{"compound": "ordered AgGe₀.₅Si₀.₅Se₂", "space_group": "Fmm2", "method": "MN15-L", "mean electron mass [m_e]": 0.34}
{"compound": "ScZnPO", "space_group": "P4/nmm", "method": "AM05", "mean electron mass [m_e]": 1.22}
{"compound": "manganese hafnium bromide (MnHfBr₆)", "space_group": "R3̄", "method": "r²SCAN", "mean electron mass [m_e]": 1.07}
{"compound": "ordered Ga₁.₅Al₀.₅Se₀.₅S₂.₅", "space_group": "Cm", "method": "r²SCAN", "mean electron mass [m_e]": 0.27}
{"compound": "bismuth niobate (BiNbO₄)", "space_group": "I4₁/a", "method": "r²SCAN+rVV10", "mean electron mass [m_e]": 1.00}
{"compound": "calcium fluorosilicate (CaSiF₆)", "space_group": "R3̄", "method": "r²SCAN+D3(BJ)-ATM", "mean electron mass [m_e]": 0.58}
{"compound": "strontium lead telluride (SrPb₂Te₃)", "space_group": "P3̄m1", "method": "SCAN+rVV10", "mean electron mass [m_e]": 0.19}
{"compound": "Ag3TaSe2Te2", "space_group": "Cmm2", "method": "TASK", "mean electron mass [m_e]": 1.20}
{"compound": "NaAlSbH", "space_group": "P6₃mc", "method": "r²SCAN+D3(BJ)", "mean electron mass [m_e]": 0.28}
{"compound": "ordered Mg₀.₂₅Cd₀.₇₅Se₀.₅Te₀.₅", "space_group": "Amm2", "method": "GLLB-SC", "mean electron mass [m_e]": 0.12}
{"compound": "Ba₃CaSbTe₂Cl", "space_group": "Immm", "method": "r²SCAN+D4", "mean electron mass [m_e]": 0.40}
{"compound": "CaZnSSe", "space_group": "P4̄m2", "method": "N12", "mean electron mass [m_e]": 0.24}
{"compound": "lithium rhodium selenide (LiRhSe₂)", "space_group": "R3̄m", "method": "LDA", "remark": "doubtful", "mean electron mass [m_e]": 0.61}
{"compound": "ordered Cs₀.₅K₀.₅NbO₃", "space_group": "R3m", "method": "PBEsol", "mean electron mass [m_e]": 1.17}
{"compound": "rubidium sodium hafnium sulfide (Rb₂Na₂HfS₄)", "space_group": "C222", "method": "HISS+SOC", "mean electron mass [m_e]": 0.51}
{"compound": "ordered ZnAl₀.₇₅Ga₀.₂₅PO", "space_group": "P1", "method": "PBEsol", "mean electron mass [m_e]": 0.20}
{"compound": "HfPt₂S₂Se₄", "space_group": "C2/m", "method": "rVV10", "remark": "doubtful", "mean electron mass [m_e]": 0.64}
{"compound": "cadmium zinc sulfide (CdZn₂S₃)", "space_group": "I4̄m2", "system": "biaxial ε∥ = +2.25%, (001) plane", "method": "r²SCAN", "mean electron mass [m_e]": 0.18}
{"compound": "francium potassium fluoride (FrK₃F₄)", "space_group": "Cmmm", "method": "PBEsol", "mean electron mass [m_e]": 0.45}
{"compound": "MgCdHf2O6", "space_group": "Amm2", "method": "BEEF-vdW", "mean electron mass [m_e]": 0.42}
{"compound": "potassium palladium sulfide (K₂PdS₃)", "space_group": "C2/m", "method": "r²SCAN+rVV10", "remark": "doubtful", "mean electron mass [m_e]": 2.36}
{"compound": "sodium lithium magnesium chloride (NaLiMgCl₄)", "space_group": "P2/m", "method": "PBEsol+D3(BJ)", "mean electron mass [m_e]": 0.41}
{"compound": "Ba6Cu2AuBi3", "space_group": "Immm", "method": "r²SCAN", "remark": "doubtful", "mean electron mass [m_e]": 0.16}
{"compound": "MgY2GeN4", "space_group": "I-42m", "method": "LDA", "mean electron mass [m_e]": 0.27}
{"compound": "ZnGaAlS₃O", "space_group": "P1", "method": "HISS", "mean electron mass [m_e]": 0.30}
{"compound": "BaTiF6", "space_group": "Fm-3m", "method": "LDA", "remark": "doubtful", "mean electron mass [m_e]": 4.00}
{"compound": "rubidium scandium fluoride (RbSc₂F₇)", "space_group": "Cmmm", "method": "r²SCAN", "mean electron mass [m_e]": 2.51}
{"compound": "lanthanum scandate (LaScO₃)", "space_group": "P2₁/m", "method": "r²SCAN", "mean electron mass [m_e]": 0.77}
{"compound": "calcium scandium titanium oxide (CaSc₂TiO₆)", "space_group": "R3̄", "method": "PBEsol", "mean electron mass [m_e]": 3.07}
{"compound": "Cd₃SSeTe", "space_group": "Imm2", "method": "PBEsol", "mean electron mass [m_e]": 0.06}
{"compound": "ordered CuTa₀.₅Nb₀.₅O₃", "space_group": "C2/m", "method": "r²SCAN", "remark": "doubtful", "mean electron mass [m_e]": 1.91}
{"compound": "Sc2PbTiO6", "space_group": "R3", "method": "r²SCAN+rVV10", "mean electron mass [m_e]": 3.11}